Ta₂NbN₃ (P3), -2.4% uniaxial deformation along [11-20]
functional: SevenNet-0 (machine-learned potential)
strain energy per atom: 3.393 meV/atom
stress along the uniaxial loading direction (positive for tension): -3.840 GPa